Computed values

Compound  Symmetry  Method  Remark  Formation energy per atom [eV per atom]
AsHfSbZr  P-3m1  hybrid DFT (HSE06)  doubtful: it includes the strain energy of another functional's geometry  -1.06
Co4Ge4Hf3  Immm  DFT (PBEsol)  -  -0.66
AlIn8  I4/mmm  PET-OMat-S (machine-learned potential)  -  0.05
In5NPSb3  Cm  SevenNet-l3i5 (machine-learned potential)  -  0.02
BiPd5  Cmme  hybrid DFT (HSE06)  doubtful: it includes the strain energy of another functional's geometry  -0.35
C4Hf5N2Zr  C2/m  BEEF-vdW  -  -1.28
Ge2Ru3Si2Zr  Pm  MACE-MPA-0 (machine-learned potential)  -  -0.39
Se4SnZr  P2/m  rev-vdW-DF2  -  -0.80
Al2As4In4PSb  Cm  r²SCAN+rVV10  -  -0.39
Lu3CuO6  P-1  MACE-MPA-0 (machine-learned potential)  -  -3.03
As2AuPt  P-3m1  DFT (PBEsol)  -  -0.10
O11P2SrTa2  Cm  DFT (r2SCAN)  -  -2.97
Al3Co4Ti  P4/mmm  DFT (r2SCAN)  -  -0.53
C6GeSi7  R3m  DFT (LDA)  doubtful: it includes the strain energy of another functional's geometry  -0.09
GaPbPt10  Pmmm  r²SCAN+rVV10  -  -0.16
C7H5As  Pc  PET-OMAD-S+D3(BJ) (machine-learned potential)  -  0.36
Ag2RaSe4Si  I222  SCAN  doubtful: it includes the strain energy of another functional's geometry  -0.87
Ca5Cu4Pd  P4/mmm  DFT (LDA)  -  -0.16
CdHfN2  I4_1/amd  LAK  doubtful: it includes the strain energy of another functional's geometry  -0.91
Al2In4PSb5  P3m1  DFT (PBEsol)  -  -0.06
Sr3Ag4Si2  C2/m  PET-MAD-S 1.6 (machine-learned potential)  -  -0.35
CoCuTi2  P4/mmm  DFT (PBEsol)  -  -0.23
Ta3Co4Ge4  Immm  DFT (PBEsol)  -  -0.37
B3InN2P2  Pm  PET-MAD-S 1.6 (machine-learned potential)  -  -0.27